Simulation summary

r2SCANh run on Ca1 Mo2 O4 (I-4m2) finished: computed band gap = 1.93 eV
GGA-PBEsol run on Nb5 O9 Sr2 (P4/mmm), (100) face finished: surface energy = 1.31 J/m²
r2SCAN+rVV10 run on hexagonal perovskite Ba3MgSb2O9, (10-14) face (remark: may be polar) finished: surface energy = 1.39 J/m²
r²SCAN run on Al4 Li1 Ru3 (Im-3m), (321) face finished: surface energy = 2.22 J/m²
GGA-PBEsol run on Ir2 La3 Ni1 (Pnma) finished: density = 10.38 g/cm³, energy above competing phases = 31 meV/atom, states at Fermi level = 0.62 per eV per atom
r²SCAN run on Ag1 Ba1 F1 S1 (P4/nmm) finished: energy of formation = -2.27 eV per atom
r2SCAN+rVV10 run on O3 Rb4 Sn1 (Pbca) finished: energy of formation = -1.48 eV per atom
HSE run on zircon-type gadolinium vanadate finished: computed least direct gap = 4.62 eV, density = 5.48 g/cm³, energy above competing phases = -209 meV/atom [lab value: density = 5.48 g/cm³ (zircon, single crystal)]
DD-r2SCANH with spin-orbit coupling run on K2Ge2O5 (C2/c) finished: computed band gap = 7.20 eV
derived from HSE06, and from the study of doping limits (r2SCAN+rVV10, against HSE06's band edges) run on Ag2ZnGeTe4 (I-4) finished: span between the two doping limits = 0.53 eV
HSEsol run on Hg16ZnBe15Te32 (I-4) finished: net moment = 0.00 μB per atom
r2SCAN+rVV10 run on Al8 Cr4 Sm1 (I4/mmm) finished: energy of formation = -0.30 eV per atom